Simulation summary

PrC3O6H3 in No. 160
functional: HSEsol
calculated occupied-unoccupied gap: 4.897 eV
highest spin magnetic moment among all atomic sites: 1.926 Bohr magnetons

Po3Bi2 in No. 166
functional: DFT (LDA)
calculated band gap: 0.0 eV